At the r2SCAN+rVV10 level, OsSe2Cl12 (Fdd2) shows an effective mass of electrons of 12.00 m0. At the r2SCAN+rVV10 level, As1 Cu2 K4 Sb1 (No. 38) shows an effective mass of electrons of 0.43 m0. At the r2SCAN+U+rVV10 level, Cl2 Ti1 (No. 7) shows an effective mass of electrons of 3.90 m0. At the r2SCAN+rVV10 level, Br6 In1 K2 Tl1 (No. 146) shows an effective mass of electrons of 0.65 m0. At the r2SCAN meta-GGA level, double perovskite Sr2AlTaO6 (No. 225) shows an effective mass of electrons of 1.00 m0. At the r2SCAN+rVV10 level, AgMgBr4 (P-1) shows an effective mass of electrons of 1.70 m0. According to r2SCAN meta-GGA, Bi1 O5 Sr1 V1 (No. 2) has an effective mass of electrons of 3.40 m0. According to r2SCAN meta-GGA, AgPd2F6 (P42/mnm) has an effective mass of electrons of 1.60 m0. At the r2SCAN+rVV10 level, Ce2 K2 S6 U1 (No. 12) shows an effective mass of electrons of 42.00 m0. At the r2SCAN+rVV10 level, Br6 Fr1 Tl5 (No. 12) shows an effective mass of electrons of 0.53 m0. According to r2SCAN meta-GGA, Ga8BiAs7 (F-43m) has an effective mass of electrons of 0.03 m0. According to r2SCAN+rVV10, C13H15BrO3 (No. 4) has an effective mass of electrons of 4.40 m0. According to r2SCAN meta-GGA, Na4U3ZrN8 (R-3m) has an effective mass of electrons of 18.00 m0. According to r2SCAN+U, Li2 O6 V1 W1 (No. 1) has an effective mass of electrons of 3.10 m0. At the r2SCAN+rVV10 level, Hg4AsI5 (Cmce) shows an effective mass of electrons of 0.21 m0. According to r2SCAN+rVV10, B1 Se6 Y3 (No. 36) has an effective mass of electrons of 0.79 m0.